AuSi [P63/mmc]; WC; formation energy 0.10 eV per atom
CaGeF6 [P-31c]; r²SCAN; median energy of the optical transitions 15.26 eV
Mg7CdSi4 [P-43m], under +0.75% shear between [110] and [001]; r²SCAN; energy relative to the unstrained cell 0.155 meV/atom; shear stress 0.332 GPa
BaCaCuZn4Ge3 [P-4m2]; HSE06; density of states within about 0.4 eV of the Fermi level 0.270 states/eV per atom